| formula | space group | system | functional | formation enthalpy [eV atom⁻¹] |
|---|---|---|---|---|
| Rb₉ScRh₈Sn₁₂O₄₂ | No. 2 | - | r²SCAN | -1.68 |
| AgMn₁₄S₁₄I | No. 82 | - | HSE | -1.12 |
| PbAl₂O₄ | No. 33 | - | r²SCAN | -2.68 |
| LaAlTeO6 | P-31c | - | r²SCAN+rVV10 | -2.64 |
| LuZnAsO | No. 166 | - | HSE | -1.87 |
| NaSr5Ni8Zn2Si2 | P-3m1 | - | r²SCAN+rVV10 | -0.27 |
| Ca₁₆YCu₃₁O₆₄ | No. 1 | - | r²SCAN+U | -1.54 |
| HfGe | No. 63 | - | r²SCAN | -0.67 |
| K3GdBr6 | P21/c | - | r²SCAN | -2.07 |
| ScRh₃Sn₂ | No. 183 | - | r²SCAN | -0.63 |
| B₃C₂N₃ | No. 8 | NSP calculation | HSE | -0.91 |
| Pd₅RuTe₄ | No. 5 | - | r²SCAN | -0.29 |
| Pd3Pt5Au4 | Pmmm | - | r²SCAN | -0.04 |
| Zn₂Ni(BF₄)₂F₆ | No. 148 | - | r²SCAN+rVV10 | -2.58 |
| MgHgTe₂ | No. 160 | - | r²SCAN+rVV10 | -0.58 |
| Mg₂MoN₃ | No. 12 | - | r²SCAN | -0.87 |
| Ca7HgO8 | Fm-3m | - | r²SCAN | -2.86 |
| Li2CO3·H2O | P21/c | - | r²SCAN+rVV10 | -1.71 |
| Ga3AsO6 | R3m | - | r²SCAN+rVV10 | -1.76 |
| YBiSc₂S₆ | No. 146 | - | HSE | -1.71 |
| Tl₂Sr₂TiNb₂O₁₀ | No. 42 | - | r²SCAN | -2.81 |
| Zr₈Ge₈Sb₃AsTe₄ | No. 35 | - | r²SCAN | -0.78 |
| ZnBe3Se4 | P-43m | - | r²SCANh | -0.93 |
| KBa3ZnTa3N8 | P21/c | - | r²SCAN | -1.16 |